Calculated properties

Formula & Case & Theory & Remark & Result \\
\hline
otherwise clean Ge(001)-2×1, strained by −3.0% in its plane & reaction SiH2* → SiH* + H* (decomposition of an adsorbed fragment; the group's H moves to a surface Ge atom that is two bonds from its site) bridging the two atoms of one dimer (Ge and Ge), 2.41 nm² cell & rev-vdW-DF2//r²SCAN+rVV10 & r2SCAN+rVV10 missed its lab check on barriers; the surface rearranged as it relaxed & activation barrier 1.34 eV; reverse barrier 0.87 eV \\
α-cristobalite SiO2(101) with 4.9 single silanols per nm² & etch step (*NH)2(*O)SiF + CH3F(g) → (*NH)(*O)SiF2 + *NH(CH3) (CH3F breaking the Si-N back bond; NH in place of two of the site's O neighbours), 1.63 nm² cell & r²SCAN+rVV10 & this method missed its lab check on barriers; a lower path may exist & activation barrier (from the adsorbed state) 3.00 eV; transition-state energy (relative to the separated reactants) 2.51 eV; reverse barrier (from an intermediate) 2.71 eV \\
AlN(10-10), with one F on each top Al and one H on each top N & etch step *AlF + HCl(g) → *AlF-Cl + H (on 1 N) (HCl splitting its H-Cl bond), 0.93 nm² cell & r²SCAN+rVV10 & not checked against measurements; a higher saddle may lie on the way & activation barrier (from the adsorbed state) 2.13 eV; transition-state energy (relative to the separated reactants) 1.68 eV; reverse barrier 1.17 eV \\
Si(001) 2×1 surface with the first layer replaced by Ge, without co-adsorbates & reaction SiHCl* → SiH* + Cl* (decomposition of an adsorbed fragment; the group's Cl moves to a surface Ge atom that is three or more bonds from its site) bridging neighbouring atoms of two dimers in one row (Ge and Ge), surface cell area 2.36 nm² & rev-vdW-DF2//r²SCAN+rVV10 & r2SCAN+rVV10 missed its lab check on barriers; a state with two lone dangling bonds may have a lower, spin-polarized form & activation barrier (from the start of the path) 0.87 eV; reverse barrier 0.65 eV \\
amorphous Al$_{2}$O$_{3}$ surface with an OH density of 7.2 nm⁻² & reaction O-H* + Hf(MeCp)2Me2 → O-Hf(MeCp)2Me* + CH4 (Hf(MeCp)2Me2 = dimethylbis(methylcyclopentadienyl)hafnium), 2.22 nm² surface unit cell & optB88-vdW//r²SCAN+rVV10 & r2SCAN+rVV10 missed its lab check on barriers; includes a surface proton's move; one patch of a glass that a learned potential made; the slab has a lower form & activation barrier (from the adsorbed state) 0.28 eV \\
otherwise H-covered Si0.75Ge0.25(001)-2×1 & reaction SiHCl3(g) → SiHCl2* + Cl* (dissociative adsorption) at the two atoms of one dimer (bare Si and bare Si), 2.41 nm² cell & rev-vdW-DF2//r²SCAN+rVV10 & r2SCAN+rVV10 missed its lab check on barriers; one random arrangement of the alloy & activation barrier (from the adsorbed state) 0.20 eV; transition-state energy (relative to the separated reactants) -0.16 eV; reverse barrier 2.12 eV; overall barrier (largest rise from any state to a later one) 0.20 eV \\
(10-14) MgCl$_{2}$ surface & ligand transfer Cl* + Sn(acac)2 → acac* + SnCl(acac), which hands acac to a top Mg atom (originally bonded to 5 Cl), surface unit cell of 1.56 nm² & ωB97M-V//r²SCAN+rVV10 & r2SCAN+rVV10 missed its lab check on barriers; a lower path may exist & activation barrier (from the adsorbed state) 0.65 eV; transition-state energy (relative to the separated reactants) -1.17 eV; reverse barrier (from an intermediate) 0.40 eV; overall barrier (largest rise from any state to a later one, desorption included) 1.18 eV \\
TiN(111), with a full layer of O in the places of the next N, and H on one O in three, carrying the product of O-H* + MoO2Cl2 → O-MoO2Cl* + HCl & reaction MoO2Cl* + H2 → MoHO2* + HCl, 0.93 nm² surface unit cell & optB88-vdW//r²SCAN+rVV10 & not checked against measurements; a structure isn't fully relaxed; includes a surface proton's move & activation barrier (from the adsorbed state) 1.50 eV \\
bare wurtzite ZnO(10-10) & etch step CH2F2(g) → CH2F (on 1 O and 1 Zn) + F (on 1 Zn) (CH2F2 breaking its C-F bond), 1.34 nm² cell & HSE06-D3(BJ)//r²SCAN+rVV10 & not checked against measurements & activation barrier (from the adsorbed state) 1.66 eV; transition-state energy (relative to the separated reactants) 1.10 eV; reverse barrier 2.58 eV \\
β-Si3N4(0001) with 6.0 NH2 and 6.0 NH per nm² & reaction N-SiH3* + NH3 → N-SiH2(NH2)* + H2 (co-reactant's ligand exchange; following N-H* + SiH3(NiPr2) → N-SiH3* + HNiPr2; the grafted Si is bonded to one NH of the surface), 1.50 nm² cell & ωB97M-V//r²SCAN+rVV10 with a CCSD(T) cluster correction & r2SCAN+rVV10 missed its lab check on barriers & activation barrier (from the adsorbed state) 1.49 eV; transition-state energy (relative to the separated reactants) 1.24 eV; reverse barrier (from the adsorbed products) 1.80 eV \\
Re(0001) with 1.0 Cl per nm² on its terrace & etch step *ReCl + *Cl → ReCl2(g) (the Re is an adatom, and takes Cl from the terrace), 1.05 nm² cell & RPBE//r²SCAN+rVV10 & not checked against measurements; a higher saddle may lie on the way & activation barrier 0.80 eV; reverse barrier (from the adsorbed products) 0.49 eV \\
otherwise H-terminated Si(001)-(2×1) with rebonded SB steps & reaction SiH3CH3(g) → SiH2CH3* + H* (dissociative adsorption) at two neighbouring rebonded atoms at a step's foot (bare Si and bare Si), surface cell area 4.73 nm² & HSE06-D3(BJ)//r²SCAN+rVV10 & r2SCAN+rVV10 missed its lab check on barriers; the saddle may be that of another motion & activation barrier (from the adsorbed state) 0.12 eV; transition-state energy (relative to the separated reactants) -0.34 eV; reverse barrier 2.35 eV; overall barrier (largest rise from any state to a later one) 0.12 eV \\
bare monoclinic HfO2(-111) & ligand transfer O* + SO2Cl2 → O-SO2Cl* + Cl*, which hands Cl to a top Hf atom (originally bonded to 6 O), 1.31 nm² cell & HSE06-D3(BJ)//r²SCAN+rVV10 & not checked against measurements; the barrier may be largely the molecule's release from another site; the ligand ends on another atom & activation barrier (from the adsorbed state) 0.36 eV; transition-state energy (relative to the separated reactants) -0.65 eV; reverse barrier 2.17 eV; overall barrier (largest rise from any state to a later one) 0.36 eV \\
Mo (110), bare & reaction C6H6 → C6H5* + H* (by C-H scission), 1.12 nm² surface unit cell & optB88-vdW//r²SCAN+rVV10 & r2SCAN+rVV10 missed its lab check on barriers & activation barrier (from the adsorbed state) 0.89 eV; transition-state energy (relative to the separated reactants) -1.43 eV \\
ZnF2(110) & ligand transfer F* + TiCl4 → Cl* + TiFCl3, which hands Cl to a top Zn atom (originally bonded to 5 F), 1.65 nm² cell & r²SCAN+rVV10 & this method missed its lab check on barriers; a lower path may exist; the saddle may be that of another motion & activation barrier (from an intermediate) 1.25 eV; transition-state energy (relative to the separated reactants) -0.99 eV; reverse barrier (from an intermediate) 1.04 eV; overall barrier (largest rise from any state to a later one, desorption included) 1.82 eV \\
Rh (111), bare & reaction BuSH → C4H9S* + H* (by C-H scission; BuSH = butanethiol), 0.99 nm² surface unit cell & r²SCAN+rVV10 & this method missed its lab check on barriers; a lower path may exist; r2SCAN+rVV10's magnetism here may be an artefact & activation barrier (from the adsorbed state) 0.71 eV; transition-state energy (relative to the separated reactants) -1.25 eV \\